First-principles data

Within r2SCAN, the (20-21) surface of β-Nb2N (space group P-31m) is found to have a workfunction of 3.39 eV.